First-principles data

Q: What does r2SCAN, of the electrons alone, at long wavelengths give for monoclinic Sb3S4Cl [#12]?
A: The linear birefringence is 0.578 and the index of refraction is 4.006.

Task: estimate the DFT (PBEsol) result for BaMo6S8 [R-3].
Answer: ΔEf -0.99 eV atom⁻¹

Task: estimate the r2SCAN, from the Fermi surface result for Nb11Pt5 [I-42m].
Answer: ⟨ħω_p⟩ 2.16 eV

Task: estimate the r2SCAN meta-GGA result for D019 MoRh3 [#194].
Answer: density ρ 12.00 g/cm^3, energy relative to competing phases -45 meV per atom, energy of cohesion 5.75 eV atom⁻¹ and electronic density of states at the Fermi level N(EF) 0.84 per eV per atom

Task: estimate the HSE06 hybrid DFT result for danburite (CaSi2B2O8).
Answer: computed band gap 7.68 eV

Q: What does r2SCAN meta-GGA give for lithium niobate-type ZnGeO3?
A: The ΔEf is -1.69 eV atom⁻¹.

Task: estimate the r2SCAN meta-GGA result for orthorhombic AcScO3 [#62].
Answer: static εr 30.9

Q: What does r2SCAN+rVV10 give for rhombohedral BiBr3 [#148]?
A: The net spin moment is 0.00 μ_B/atom.

Q: What does a learned potential, on a structure that the potential relaxed and DFT didn't give for trigonal Li4Mg2B6H3 [#164]?
A: The V_MLIP (MLIP-relaxed geometry, not DFT-relaxed) is 9.17 A^3/atom, the E_f (MLIP energy and geometry, not DFT-relaxed) is -0.226 eV atom⁻¹ and the MLIP energy above competing phases (MLIP-relaxed structure, no DFT relaxation) is 80 meV per atom.

Q: What does r2SCAN meta-GGA give for orthorhombic CdGeP2 [#33]?
A: The effective mass of electrons is 0.33 m0.

Task: estimate the r2SCAN meta-GGA result for orthorhombic Li2PtH2 [#71].
Answer: ΔEf -0.55 eV atom⁻¹

Q: What does r2SCAN meta-GGA give for Li2MgPt2Al3 [P-4m2]?
A: The ΔEf is -0.84 eV atom⁻¹.

Task: estimate the optB86b-vdW result for orthorhombic CaPbBr4 [#18].
Answer: density ρ 4.59 g/cm^3

Task: estimate the r2SCAN+rVV10 result for LuScAs2 [R-3m].
Answer: density ρ 7.16 g/cm^3, energy relative to competing phases 6 meV per atom, energy of cohesion 5.39 eV atom⁻¹ and electronic density of states at the Fermi level N(EF) 0.10 per eV per atom

Q: What does r2SCAN+rVV10 give for rhombohedral RbBO2 [#167]?
A: The net spin moment is 0.00 μ_B/atom.

Task: estimate the r2SCAN meta-GGA result for anti-Th3P4-type Y4Sb3.
Answer: net spin moment 0.38 μ_B/atom